{"formula": "I4 Ti1 Zr1", "case": "neutral missing I atom (V_{I}) (site 2 of 4) in a sheet, 36-atom cell", "xc": "HSE06 hybrid DFT", "ionization potential (IP) [eV]": 4.35}
{"formula": "Al1 Cu2 In1 S2 Se2", "sg": "C2, no. 5", "case": "(100)-oriented surface, 11.0 Å film", "xc": "DFT-LDA", "ionization potential (IP) [eV]": 4.87}
{"formula": "Bi2 Cs1 Na5", "sg": "P3m1, no. 156", "case": "(11-20)-oriented surface, 10.9 Å film", "xc": "HSE06 hybrid DFT", "ionization potential (IP) [eV]": 3.24}
{"formula": "Al4 In1 P5", "sg": "I-4, no. 82", "case": "(100)-oriented surface, 8.8 Å film", "xc": "HISS", "ionization potential (IP) [eV]": 6.30}
{"formula": "Ba1 Bi2 Li4", "sg": "R-3m, no. 166", "case": "(10-10)-oriented surface, 7.0 Å film", "xc": "r2SCAN meta-GGA", "remark": "doubtful: the cells may differ in a second way, such as a distortion that only some of them made, so their differences needn't come from the stated change", "ionization potential (IP) [eV]": 2.94}
{"formula": "Al2 As1 In1 Sb2", "sg": "Imm2, no. 44", "case": "(010)-oriented surface, 12.9 Å film", "xc": "DFT (PBEsol)", "ionization potential (IP) [eV]": 4.91}
{"formula": "fergusonite LuNbO4", "sg": "C2/c", "case": "(110) surface, 14.0 Å film", "xc": "r2SCAN meta-GGA", "ionization potential (IP) [eV]": 5.80}
{"formula": "Se3 Sr1 Zr1", "sg": "Pnma, no. 62", "case": "(010)-oriented surface, 5.9 Å film", "xc": "vdW-DF-cx", "ionization potential (IP) [eV]": 5.76}